Simulation summary

Ge(001) with a Hf2Ga overlayer by r2SCAN meta-GGA → interfacial energy σ 0.17 J/m^2
β-Ga2O3(100) with an YH2 overlayer by r2SCAN meta-GGA → interfacial energy σ -5.23 J/m^2
GaP(001) with a ZrN overlayer by r2SCAN meta-GGA → interfacial energy σ 1.46 J/m^2
AlGaAs2(001) with a Mo2C overlayer by r2SCAN meta-GGA → interfacial energy σ 1.86 J/m^2
α-Ga2O3(0001) with a ScIr overlayer by r2SCAN meta-GGA → interfacial energy σ -0.89 J/m^2
O-terminated diamond(110) with a ScIn3 overlayer by r2SCAN meta-GGA → interfacial energy σ -0.64 J/m^2
Pd3Sn on 6H-SiC(000-1) by r2SCAN meta-GGA → interfacial energy σ 0.98 J/m^2
β-Ga2O3(001) with an YS overlayer by r2SCAN meta-GGA → interfacial energy σ -2.72 J/m^2
H-terminated diamond(110) with an Er5Si3 overlayer by r2SCAN meta-GGA → interfacial energy σ 0.53 J/m^2
AlN(0001) with a CoSi2 overlayer by r2SCAN meta-GGA → interfacial energy σ 2.00 J/m^2
Ir2P on 4H-SiC(0001) by r2SCAN meta-GGA → interfacial energy σ 1.09 J/m^2
GaAs(001) with a ZrPt3 overlayer by r2SCAN meta-GGA → interfacial energy σ 0.60 J/m^2